Simulation summary

| crystal | space group | case | functional | result |
|---|---|---|---|---|
| CaNiC | #131 | - | WC | minimum optical phonon frequency ω_min at the Γ point (imaginary modes negative) 89.32 cm-1 |
| Au2AgZn | #225 | at a pressure of 16 GPa | HSE06 | calculated bandgap energy 0.00 eV |
| RhCuAl4 | #124 | - | LDA | density of states N(E) averaged over approximately E_F ± 0.4 eV 0.398 states/eV per atom |
| Ca2RuNiGe2 | #115 | - | HISS | density of states N(E) averaged over approximately E_F ± 0.2 eV 0.382 states/eV per atom; modulus of rigidity (Hill average) 46.82 GPa; isotropic Young's modulus in the Voigt–Reuss–Hill (VRH) scheme 114.3 GPa; second-order elastic constant C11 168.9 GPa; second-order elastic constant C12 45.67 GPa; second-order elastic constant C13 46.71 GPa |
| SiSn | #199 | - | HSE06 | density of states N(E) averaged over approximately E_F ± 0.4 eV 0.252 states/eV per atom |
| NbV3Au2 | #2 | - | SevenNet-l3i5 (machine-learned potential) | cell volume per atom 15.8 A^3/atom |
| BaAlGaO4 | #1 | - | PBEsol | Debye temperature from elastic constants 376.6 K |
| La2AsTe | R-3m | +1% biaxial strain in the (11-20) plane, other dimensions held | PET-OMat-S (machine-learned potential) | strain energy E_s 2.691 meV per atom; average of the two in-plane principal stresses (tension taken as positive) 1.323 GPa |